Crystal	Symmetry	System	Theory	Remark	Result
rubidium iron iodide (Rb$_{2}$FeI$_{4}$)	P2$_{1}$	-	r2SCAN+rVV10	-	largest single-site spin moment (m$_{max}$) 3.511 Bohr magnetons
La$_{2}$Ni$_{3}$Pd$_{2}$Au$_{2}$ intermetallic	Fmm2	-	HSE12s	-	computed E$_{g}$ 0.00 eV
SrPd$_{2}$Ga intermetallic	P6$_{3}$/mmc	-	r2SCAN+SOC	doubtful: it includes the strain energy of another functional's geometry	heat of formation -0.74 eV per atom
barium titanium hydride (BaTiH$_{4}$)	R$\bar{3}$m	(11$\bar{2}$0)-oriented surface, 5.2 Å thin film	HSE12s	doubtful: it includes the strain energy of another functional's geometry	specific surface energy -0.06 J/m2
Pb$_{6}$Se$_{5}$Te	C2/m	(010)-oriented surface, 19.6 Å thin film	revTPSS	doubtful: it includes the strain energy of another functional's geometry	specific surface energy 0.41 J/m2
PtNi$_{5}$GeSi$_{5}$	Pm	neutral Pt antisite on the Ni site (next to 1 Ge and 5 Si), 24-atom simulation cell, with respect to the elemental phases	MACE-MPA-0 (machine-learned potential)	-	formation energy E$_{f}$ -0.12 eV
Sr2TlInI6	R3	neutral Sr vacancy (site 2 of 2), 30-atom cell	DFT (r2SCAN)	-	computed widest gap in the density of states around E$_{F}$ 2.343 eV; computed energy separation between the highest filled and lowest empty states 0.194 eV
PdGeSe4	-	neutral Se vacancy (next to 2 Ge and 1 Pd) in a sheet, 36-atom cell	HSE12	-	computed energy separation between the highest filled and lowest empty states 0.848 eV